At the ωB97M-V//r2SCAN+rVV10 level, XeF₂ on Si(100)(2×1) with a single OH and a single H on each dimer, the OH groups aligned on one side of the row (coverage 0.85 per nm², reacted: split into Xe (unbound) and 2 × F (on Si), 2 Xe-F bonds opened) (remark: not checked against measurements; other products may be lower) shows an E_ads for reactive adsorption from the gas phase (negative if exothermic) of -7.65 eV.